Simulation summary

Calculations on an ordered monolayer of the phosphonic acid C11H25O4P (R-PO(OH)2 → RPO3H* + H*, R = 11-hydroxyundecyl, H* on a surface anion) on bare (101̄0)-oriented AlN surface (2.59 molecules per nm², 2 per cell) with optB88-vdW on rev-vdW-DF2 geometries (remark: this kind of calculation missed its lab check; such changes were mostly too negative; protons moved, so the layer isn't quite the equation's product) yield a change in work function on coating (the step in the vacuum level, with no band bending) of 0.66 eV.
Calculations on an ordered monolayer of the thiol C6HF5S (R-SH → RS* + ½ H2, R = pentafluorophenyl) on bare RuAl(110) (3.99 molecules per nm², 2 per cell) with r²SCAN+rVV10 on rev-vdW-DF2 geometries (remark: this kind of calculation missed its lab check; r2SCAN+rVV10's magnetism here may be an artefact; such changes were mostly too negative; a packing with broken molecules is lower, so the layer may not last) yield a change in work function on coating of 0.26 eV.
Calculations on an ordered monolayer of the amine C18H39N (R-NH2 → RNH2*, R = octadecyl) on bare (111)-oriented aluminum surface (4.84 molecules per nm², 1 per cell) with r²SCAN+rVV10 on rev-vdW-DF2 geometries (remark: this kind of calculation missed its lab check; such changes were mostly too negative; a thicker slab binds a little more weakly) yield a change in work function on coating of -2.90 eV.
Calculations on an ordered monolayer of the alkyne C6H10 (R-C≡CH → RCC* + ½ H2, R = butyl) on bare (111)-oriented iridium surface (5.24 molecules per nm², 1 per cell) with optB88-vdW on rev-vdW-DF2 geometries (remark: this kind of calculation missed its lab check; such changes were mostly too negative; noisy by about 0.05 eV) yield a change in work function on coating of -2.56 eV.
Calculations on an ordered monolayer of the amine C18H39N (R-NH2 → RNH2*, R = octadecyl) on bare Re(0001) (4.36 molecules per nm², 2 per cell) with rev-vdW-DF2 (remark: this kind of calculation missed its lab check; such changes were mostly too negative) yield a change in work function on coating of -2.90 eV.
With r²SCAN+rVV10 on rev-vdW-DF2 geometries, we obtain for an ordered monolayer of the amine C8H19N (R-NH2 → RNH2*, R = octyl) on bare (110)-oriented copper surface (4.46 molecules per nm², 2 per cell) (remark: this kind of calculation missed its lab check; such changes were mostly too negative; a thicker slab binds a little more weakly) a change in work function on coating of -2.61 eV.
Calculations on an ordered monolayer of the phosphonic acid C6H2F5O3P (R-PO(OH)2 → RPO3H* + ½ H2, R = pentafluorophenyl) on bare (111)-oriented rhodium surface (2.68 molecules per nm², 1 per cell) with r²SCAN+rVV10 on rev-vdW-DF2 geometries (remark: this kind of calculation missed its lab check; such changes were mostly too negative) yield a change in work function on coating of -0.48 eV.
Calculations on an ordered monolayer of the aminosilane C22H49NSi (O-H* + R-SiMe2(NMe2) → O-SiMe2R* + HNMe2, R = octadecyl) on hydroxylated wurtzite ZnO(0001), with 5.6 bridging OH per nm² (2.77 molecules per nm², 1 per cell) with rev-vdW-DF2 (remark: this kind of calculation missed its lab check; the polar slab has an unscreened field; such changes were mostly too negative) yield a change in work function on coating (the step in the vacuum level, with no band bending) of 0.76 eV.
Calculations on an ordered monolayer of the phosphonic acid C6H7O3P (R-PO(OH)2 → RPO3* + H2, R = phenyl) on bare (111)-oriented nickel surface (3.21 molecules per nm², 1 per cell) with optB88-vdW on rev-vdW-DF2 geometries (remark: this kind of calculation missed its lab check; such changes were mostly too negative; noisy by about 0.05 eV) yield a change in work function on coating of -1.22 eV.
Calculations on an ordered monolayer of the carboxylic acid C5H10O2 (R-COOH → RCOO* + H*, R = butyl, H* on a surface anion) on bare GaN(10-10) (4.06 molecules per nm², 2 per cell) with optB88-vdW on rev-vdW-DF2 geometries (remark: this kind of calculation missed its lab check; such changes were mostly too negative) yield a change in work function on coating (the step in the vacuum level, with no band bending) of -0.92 eV.
Calculations on an ordered monolayer of the thiol C8H18S (R-SH → RS* + ½ H2, R = octyl) on bare β-Mo2N(001) (5.54 molecules per nm², 1 per cell) with rev-vdW-DF2 (remark: this kind of calculation missed its lab check; r2SCAN+rVV10's magnetism here may be an artefact; such changes were mostly too negative) yield a change in work function on coating of -1.38 eV.
With r²SCAN+rVV10 on rev-vdW-DF2 geometries, we obtain for an ordered monolayer of the carboxylic acid C13H10O2 (R-COOH → RCOO* + ½ H2, R = biphenyl-4-yl) on bare (0001)-oriented cobalt surface (4.76 molecules per nm², 2 per cell) (remark: this kind of calculation missed its lab check; such changes were mostly too negative) a change in work function on coating of -1.88 eV.
Calculations on an ordered monolayer of the amine C10H6F17N (R-NH2 → RNH2*, R = 1H,1H,2H,2H-perfluorodecyl) on bare rutile GeO₂(110) (2.24 molecules per nm², 2 per cell) with optB88-vdW on rev-vdW-DF2 geometries (remark: this kind of calculation missed its lab check; sensitive to the slab's thickness; such changes were mostly too negative) yield a change in work function on coating (the step in the vacuum level, with no band bending) of -1.56 eV.
With BEEF-vdW on rev-vdW-DF2 geometries, we obtain for an ordered monolayer of the sulfonic acid C6H6O3S (R-SO3H → RSO3* + ½ H2, R = phenyl) on bare Ag(111) (4.63 molecules per nm², 2 per cell) (remark: this kind of calculation missed its lab check; such changes were mostly too negative) a change in work function on coating of -0.88 eV.
With BEEF-vdW on rev-vdW-DF2 geometries, we obtain for an ordered monolayer of the thiol C10H5F17S (R-SH → RS* + H*, R = 1H,1H,2H,2H-perfluorodecyl, H* on a surface anion) on bare monoclinic ZrO₂(001) substrate (1.86 molecules per nm², 1 per cell) (remark: this kind of calculation missed its lab check; such changes were mostly too negative; the surface may rebuild to a lower form) a change in work function on coating (the step in the vacuum level, with no band bending) of -0.12 eV.
Calculations on an ordered monolayer of the amine C18H39N (R-NH2 → RNH2*, R = octadecyl) on bare (100)-oriented MgO surface (3.79 molecules per nm², 1 per cell) with rev-vdW-DF2 (remark: this kind of calculation missed its lab check; such changes were mostly too negative) yield a change in work function on coating (the step in the vacuum level, with no band bending) of -1.29 eV.
Calculations on an ordered monolayer of the amine C10H6F17N (R-NH2 → RNH2*, R = 1H,1H,2H,2H-perfluorodecyl) on bare (0001)-oriented titanium surface (2.25 molecules per nm², 1 per cell) with optB88-vdW on rev-vdW-DF2 geometries (remark: this kind of calculation missed its lab check; r2SCAN+rVV10's magnetism here may be an artefact; such changes were mostly too negative; noisy by about 0.05 eV; without spin, though the layer may be magnetic) yield a change in work function on coating of -1.05 eV.
With rev-vdW-DF2, we obtain for an ordered monolayer of the thiol C12H26S (R-SH → RS* + ½ H2, R = dodecyl) on bare (111)-oriented palladium surface (5.09 molecules per nm², 1 per cell) (remark: this kind of calculation missed its lab check; r2SCAN+rVV10's magnetism here may be an artefact; such changes were mostly too negative) a change in work function on coating of -1.95 eV.
With optB88-vdW on rev-vdW-DF2 geometries, we obtain for an ordered monolayer of the sulfonic acid C10H5F17O3S (R-SO3H → RSO3* + H*, R = 1H,1H,2H,2H-perfluorodecyl, H* on a surface anion) on bare rutile SnO₂(110) (2.33 molecules per nm², 1 per cell) (remark: this kind of calculation missed its lab check; sensitive to the slab's thickness; such changes were mostly too negative) a change in work function on coating (the step in the vacuum level, with no band bending) of -0.85 eV.
Calculations on an ordered monolayer of the carboxylic acid C12H22O2 (R-COOH → RCOO* + H*, R = undec-10-enyl, H* on a surface anion) on bare monoclinic WO₃(001) substrate (3.69 molecules per nm², 2 per cell) with rev-vdW-DF2 (remark: this kind of calculation missed its lab check; such changes were mostly too negative; protons moved, so the layer isn't quite the equation's product) yield a change in work function on coating (the step in the vacuum level, with no band bending) of -1.53 eV.
With BEEF-vdW on rev-vdW-DF2 geometries, we obtain for an ordered monolayer of the aminosilane C6H17NSi (O-H* + R-SiMe2(NMe2) → O-SiMe2R* + HNMe2, R = ethyl) on 4H-SiC(0001):OH, with a 1:1 ratio of OH to top-layer Si atoms (2.04 molecules per nm², 1 per cell) (remark: this kind of calculation missed its lab check; on the hexagonally stacked one of this polytype's two terraces; such changes were mostly too negative; the uncoated slab has two close forms, which differ in work function) a change in work function on coating (the step in the vacuum level, with no band bending) of 0.05 eV.
Calculations on an ordered monolayer of the carboxylic acid C7H5F9O2 (R-COOH → RCOO* + ½ H2, R = 1H,1H,2H,2H-perfluorohexyl) on bare (0001)-oriented ruthenium surface (2.65 molecules per nm², 1 per cell) with optB88-vdW on rev-vdW-DF2 geometries (remark: this kind of calculation missed its lab check; such changes were mostly too negative; noisy by about 0.05 eV) yield a change in work function on coating of -0.76 eV.
Calculations on an ordered monolayer of the phosphonic acid C11H26NO3P (R-PO(OH)2 → RPO3H* + ½ H2, R = 11-aminoundecyl) on bare (111)-oriented platinum surface (4.28 molecules per nm², 2 per cell) with optB88-vdW on rev-vdW-DF2 geometries (remark: this kind of calculation missed its lab check; such changes were mostly too negative; noisy by about 0.05 eV) yield a change in work function on coating of -2.83 eV.
With optB88-vdW on rev-vdW-DF2 geometries, we obtain for an ordered monolayer of the thiol C4H10S (R-SH → RS* + ½ H2, R = butyl) on bare NiAl(110) (3.46 molecules per nm², 2 per cell) (remark: this kind of calculation missed its lab check; such changes were mostly too negative; noisy by about 0.05 eV) a change in work function on coating of -1.41 eV.
With r²SCAN+rVV10 on rev-vdW-DF2 geometries, we obtain for an ordered monolayer of the phosphonic acid C6H7O3P (R-PO(OH)2 → RPO3H* + ½ H2, R = phenyl) on clean θ-TaN(0001) (Ta-terminated) (3.36 molecules per nm², 1 per cell) (remark: this kind of calculation missed its lab check; such changes were mostly too negative; a packing that reacted further is lower, so the layer may not last) a change in work function on coating of -3.38 eV.
Calculations on an ordered monolayer of the thiol C6HF5S (R-SH → RS* + ½ H2, R = pentafluorophenyl) on bare (110)-oriented tantalum surface (3.26 molecules per nm², 2 per cell) with rev-vdW-DF2 (remark: this kind of calculation missed its lab check; such changes were mostly too negative; a ring has leant over, and binds through its carbons) yield a change in work function on coating of 0.48 eV.
Calculations on an ordered monolayer of the silanetriol C6H7F9O3Si (O-H* + R-Si(OH)3 → O-Si(OH)2R* + H2O, R = 1H,1H,2H,2H-perfluorohexyl) on (0001) face of beta-Si₃N₄ covered with 6.0 OH and 6.0 NH per nm² (2 molecules per nm², 1 per cell) with optB88-vdW on rev-vdW-DF2 geometries (remark: this kind of calculation missed its lab check; such changes were mostly too negative; the silanes aren't cross-linked) yield a change in work function on coating (the step in the vacuum level, with no band bending) of -1.41 eV.
With BEEF-vdW on rev-vdW-DF2 geometries, we obtain for an ordered monolayer of the sulfonic acid C10H5F17O3S (R-SO3H → RSO3* + ½ H2, R = 1H,1H,2H,2H-perfluorodecyl) on bare TiN(100) (3.74 molecules per nm², 2 per cell) (remark: this kind of calculation missed its lab check; such changes were mostly too negative) a change in work function on coating of 2.42 eV.
Calculations on an ordered monolayer of the thiol C8H18S (R-SH → RS* + H*, R = octyl, H* on a surface anion) on bare (010) facet of the β polymorph of Ga₂O₃ (1.46 molecules per nm², 1 per cell) with BEEF-vdW on rev-vdW-DF2 geometries (remark: this kind of calculation missed its lab check; such changes were mostly too negative) yield a change in work function on coating (the step in the vacuum level, with no band bending) of -1.29 eV.
Calculations on an ordered monolayer of the phosphonic acid C18H39O3P (R-PO(OH)2 → RPO3H* + ½ H2, R = octadecyl) on bare (110)-oriented niobium surface (5.21 molecules per nm², 2 per cell) with BEEF-vdW on rev-vdW-DF2 geometries (remark: this kind of calculation missed its lab check; such changes were mostly too negative) yield a change in work function on coating of -2.28 eV.
With BEEF-vdW on rev-vdW-DF2 geometries, we obtain for an ordered monolayer of the alkyne C14H26 (Si-H* + R-C≡CH → Si-CH=CHR*, R = dodecyl) on H-capped Si(110) (every first-layer Si bearing a single H) (4.79 molecules per nm², 2 per cell) (remark: this kind of calculation missed its lab check; such changes were mostly too negative) a change in work function on coating (the step in the vacuum level, with no band bending) of -1.04 eV.
With BEEF-vdW on rev-vdW-DF2 geometries, we obtain for an ordered monolayer of the sulfonic acid C8H18O3S (R-SO3H → RSO3* + H*, R = octyl, H* on a surface anion) on bare rutile TiO2(110) (2.61 molecules per nm², 1 per cell) (remark: this kind of calculation missed its lab check; sensitive to the slab's thickness; such changes were mostly too negative) a change in work function on coating (the step in the vacuum level, with no band bending) of -0.99 eV.